We ran r2SCAN+rVV10 on tetrakis(dimethylamido)hafnium adsorbed on a full inhibitor layer of (dimethylamino)trimethylsilane (bound by SiMe3(NMe2) → SiC5H14N* + ½ H2; 2.0 per nm²) on bare W(110) (1.48 nm² cell) (remark: not checked against measurements) and found that its molecular adsorption energy (negative if bound) is -0.69 eV.
We ran r2SCAN+rVV10 on tricarbonyl(trimethylenemethane)ruthenium adsorbed on a full inhibitor layer of aniline (bound by aniline + OH* → C6H6N* + H2O; 3.8 per nm²) on disordered RuO2 layer on Ru(0001), with 3.8 OH per nm² (a model of ruthenium's native oxide) (surface cell area 1.57 nm²) (remark: not checked against measurements; one patch of a glass that a learned potential made) and found that its molecular adsorption energy (negative if bound) is -0.53 eV.
We ran optB88-vdW//r2SCAN+rVV10 on MoCl5 adsorbed on a full inhibitor layer of pyridine (bound by pyridine → pyridine*; 2.5 per nm²) on bare Ru(0001) (1.57 nm² cell) (remark: not checked against measurements) and found that its molecular adsorption energy (negative if bound) is -1.64 eV.
When tris(acetylacetonato)ruthenium adsorbed on a full inhibitor layer of bis(dimethylamino)dimethylsilane (bound by SiMe2(NMe2)2 + H* → SiC4H12N* + C2H7N; 0.7 per nm²) on methylated a-SiO2 slab modeling SiOCH, bearing 2.8 Si-CH3 groups and 1.4 OH groups per nm² (surface cell area 1.45 nm²) is calculated with rev-vdW-DF2//r2SCAN+rVV10 (remark: not checked against measurements; crowded by its periodic images; one patch of a glass that a learned potential made; the slab may have a lower form), the molecular adsorption energy (negative if bound) is -0.95 eV.
We ran rev-vdW-DF2//r2SCAN+rVV10 on butanethiol adsorbed on Co(0001) at full monolayer H* coverage on fcc sites (surface cell area 0.84 nm²) (remark: not checked against measurements) and found that its molecular adsorption energy (negative if bound) is -0.53 eV.
We ran optB88-vdW//r2SCAN+rVV10 on bis(ethylcyclopentadienyl)ruthenium adsorbed on a full inhibitor layer of dichlorodimethylsilane (bound by SiMe2Cl2 + H* → SiC2H6Cl* + HCl; 2.6 per nm²), less one molecule per cell, on a-Si3N4 slab terminated by NH2 (4.3 nm⁻²) and NH (4.3 nm⁻²) (surface cell area 1.16 nm²) (remark: not checked against measurements; one patch of a glass that a learned potential made; the slab has a lower form) and found that its molecular adsorption energy (negative if bound) is -1.14 eV.
When aniline adsorbed on Si0.5Ge0.5(100), with OH on each dimer's Si and H on its Ge, on alternate sides of the row (1.22 nm² cell) is calculated with optB88-vdW//r2SCAN+rVV10 (remark: not checked against measurements; one random arrangement of the alloy), the molecular adsorption energy (negative if bound) is -0.86 eV.
We ran HSE06-D3(BJ)//r2SCAN+rVV10 on (ethylcyclopentadienyl)(pyrrolyl)ruthenium adsorbed on amorphous HfO2 with 6.7 OH per nm² (1.19 nm² cell) (remark: not checked against measurements; one patch of a glass that a learned potential made) and found that its molecular adsorption energy (negative if bound) is -2.12 eV.
We ran HSE06-D3(BJ)//r2SCAN+rVV10 on SnCl4 adsorbed on Cl-capped silicon (100)-(2×1) surface, one Cl on each atom of the dimers (surface cell area 1.18 nm²) (remark: not checked against measurements) and found that its molecular adsorption energy (negative if bound) is -0.41 eV.
We ran ωB97M-V//r2SCAN+rVV10 on H2O adsorbed on a full inhibitor layer of 3-hexyne (bound by hexyne + H* → C6H11*; 3.0 per nm²) on hydroxylated m-ZrO2(-111) with 4.5 bridging OH/nm² (surface cell area 1.33 nm²) (remark: r2SCAN+rVV10 missed its lab check on layers' densities and losses) and found that its molecular adsorption energy (negative if bound) is -1.23 eV.
When tetrakis(dimethylamido)hafnium adsorbed on a full inhibitor layer of butanethiol (bound by BuSH → C4H9S* + H*; 5.1 per nm²) on clean C54-TiSi2(001) (surface cell area 1.57 nm²) is calculated with r2SCAN+rVV10 (remark: not checked against measurements; the slab has a lower form), the molecular adsorption energy (negative if bound) is -0.59 eV.
We ran HSE06-D3(BJ)//r2SCAN+rVV10 on MoCl5 adsorbed on a full inhibitor layer of acetic acid (bound by AcOH + OH* → C2H3O2* + H2O; 5.4 per nm²) on amorphous Al2O3 with 7.2×10¹⁴ OH/cm² (surface cell area 1.11 nm²) (remark: not checked against measurements; one patch of a glass that a learned potential made; the reference layer relaxed to a lower form; the slab has a lower form) and found that its molecular adsorption energy (negative if bound) is -1.22 eV.
When MoOCl4 adsorbed on clean copper (100) surface (surface cell area 1.01 nm²) is calculated with r2SCAN+rVV10 (remark: a structure isn't fully relaxed), the molecular adsorption energy (negative if bound) is -3.66 eV.
We ran rev-vdW-DF2//r2SCAN+rVV10 on MoCl5 adsorbed on a full inhibitor layer of trimethoxy(propyl)silane (bound by Si(nPr)(OMe)3 + H* → SiC5H13O2* + CH4O; 2.0 per nm²), less one molecule per cell, on amorphous TiO2 with 4.1×10¹⁴ OH/cm² (surface cell area 1.46 nm²) (remark: not checked against measurements; one patch of a glass that a learned potential made) and found that its molecular adsorption energy (negative if bound) is -1.32 eV.
We ran rev-vdW-DF2//r2SCAN+rVV10 on H2O adsorbed on a full inhibitor layer of 3-hexyne (bound by hexyne → C6H9* + ½ H2; 2.8 per nm²) on bare TiN(100) (1.78 nm² cell) (remark: r2SCAN+rVV10 missed its lab check on layers' densities and losses) and found that its molecular adsorption energy (negative if bound) is -0.99 eV.
When Mo(CO)6 adsorbed on a full inhibitor layer of pyrrole (bound by pyrrole → C4H4N* + ½ H2; 4.6 per nm²) on clean molybdenum (110) surface (surface cell area 1.54 nm²) is calculated with rev-vdW-DF2//r2SCAN+rVV10 (remark: not checked against measurements), the molecular adsorption energy (negative if bound) is -0.48 eV.
We ran rev-vdW-DF2//r2SCAN+rVV10 on bis(ethylcyclopentadienyl)ruthenium adsorbed on a full inhibitor layer of trimethoxy(propyl)silane (bound by Si(nPr)(OMe)3 + H* → SiC5H13O2* + CH4O; 2.0 per nm²) on amorphous WO3 slab with a surface OH density of 4.1 per nm², modeling the native oxide on tungsten (surface cell area 1.46 nm²) (remark: not checked against measurements; one patch of a glass that a learned potential made) and found that its molecular adsorption energy (negative if bound) is -0.76 eV.